We ran PBEsol on HSE06 geometries on Nb on Hf's site next to Sc on Hf's site in monoclinic HfO2 (P21/c) (charge -1, spin 1/2, about C1 symmetry, nucleus: O with 3 Hf at 2.15 to 2.26 Å and 1 Nb at 2.17 Å, 2.17 Å from the atom with the most spin) and found that its isotropic ¹⁷O hyperfine coupling a is 2.33 MHz, its axial ¹⁷O hyperfine coupling b (A∥ = a + 2b) is -3.90 MHz, its quadrupole coupling eQVzz/h of ¹⁷O is -1.06 MHz and its net spin on the atom (in its Voronoi cell) is 0.038 electrons.
We ran PBEsol on HSE06 geometries on the Cl-H pair (Cl_O–H_i) in monoclinic zirconium oxide (charge +1, spin 1/2, on the O site with 3 Zr at a mean 2.09 Å, about C1 symmetry, nucleus: O with 4 Zr at 2.14 to 2.27 Å, 2.2 Å from the atom with the most spin) (remark: this charge is never the stable one) and found that its isotropic ¹⁷O hyperfine coupling a is 2.32 MHz, its axial ¹⁷O hyperfine coupling b (A∥ = a + 2b) is -2.50 MHz, its quadrupole coupling eQVzz/h of ¹⁷O is -0.75 MHz and its net spin on the atom (in its Voronoi cell) is 0.030 electrons.
When Ti on Mg's site next to interstitial H in MgO (Fm-3m) (charge -1, spin 1, about C3v symmetry, nucleus: O with 6 Mg at 2.07 to 2.13 Å, 4.72 Å from the atom with the most spin, mean of 6 alike) is calculated with HSE06, the isotropic ¹⁷O hyperfine coupling a is -0.28 MHz, the axial ¹⁷O hyperfine coupling b (A∥ = a + 2b) is -0.12 MHz, the quadrupole coupling eQVzz/h of ¹⁷O is 0.62 MHz, the field-gradient asymmetry η is 0.04 and the net spin on the atom (in its Voronoi cell) is 0.001 electrons.
We ran PBEsol on HSE06 geometries on a Mn-on-Ti substitution in rutile titanium(IV) oxide (charge +1, spin 2, about C1 symmetry, nucleus: O with 3 Ti at 1.94 to 1.99 Å, 4.13 Å from the atom with the most spin, mean of 4 alike) (remark: a lower, rearranged state exists) and found that its isotropic ¹⁷O hyperfine coupling a is -0.71 MHz, its axial ¹⁷O hyperfine coupling b (A∥ = a + 2b) is -1.30 MHz, its quadrupole coupling eQVzz/h of ¹⁷O is 0.89 MHz and its net spin on the atom (in its Voronoi cell) is 0.031 electrons.
When the Ga-Ge pair (Ga_Al–Ge_Al) in α-aluminium oxide (#167) (charge 0, spin 1/2, about C3 symmetry, nucleus: O with 3 Al at 1.83 to 1.96 Å and 1 Ge at 1.97 Å, 1.97 Å from the atom with the most spin, mean of 3 alike) is calculated with HSE06 (remark: this charge is never the stable one), the isotropic ¹⁷O hyperfine coupling a is -134 MHz, the axial ¹⁷O hyperfine coupling b (A∥ = a + 2b) is -20.0 MHz, the quadrupole coupling eQVzz/h of ¹⁷O is 2.57 MHz, the field-gradient asymmetry η is 0.67, the net spin on the atom (in its Voronoi cell) is 0.119 electrons and the net s spin on the atom (in its PAW sphere) is 0.015 electrons.
We ran PBEsol on HSE06 geometries on Tc on Ti's site in tetragonal SrTiO3 (I4/mcm) (charge 0, spin 3/2, about C1 symmetry, nucleus: O with 2 Ti at 1.90 to 2.01 Å and 2 Sr at 2.67 to 2.70 Å, 4.3 Å from the atom with the most spin, mean of 4 alike) (remark: some of the distortion may be the host's own) and found that its isotropic ¹⁷O hyperfine coupling a is -0.07 MHz, its axial ¹⁷O hyperfine coupling b (A∥ = a + 2b) is -0.45 MHz, its quadrupole coupling eQVzz/h of ¹⁷O is -0.52 MHz and its net spin on the atom (in its Voronoi cell) is 0.007 electrons.
We ran PBEsol on HSE06 geometries on a C-on-O substitution in beta-gallia (#12) (charge -1, spin 1/2, on the O site with 3 Ga at a mean 1.87 Å, about Cs symmetry, nucleus: O with 3 Ga at 1.84 to 1.96 Å, 2.99 Å from the atom with the most spin) and found that its isotropic ¹⁷O hyperfine coupling a is -14.3 MHz, its axial ¹⁷O hyperfine coupling b (A∥ = a + 2b) is -4.73 MHz, its quadrupole coupling eQVzz/h of ¹⁷O is 6.50 MHz and its net spin on the atom (in its Voronoi cell) is 0.035 electrons.
When the La-P pair (La_Hf–P_Si) in zircon-type hafnium(IV) silicate (charge -1, spin 1/2, about C1 symmetry, nucleus: O with 1 P at 1.67 Å and 2 Hf at 2.07 to 2.21 Å, 1.67 Å from the atom with the most spin) is calculated with HSE06 (remark: this charge is never the stable one), the isotropic ¹⁷O hyperfine coupling a is -136 MHz, the axial ¹⁷O hyperfine coupling b (A∥ = a + 2b) is -26.7 MHz, the quadrupole coupling eQVzz/h of ¹⁷O is -4.07 MHz, the field-gradient asymmetry η is 0.24, the net spin on the atom (in its Voronoi cell) is 0.164 electrons and the net s spin on the atom (in its PAW sphere) is 0.015 electrons.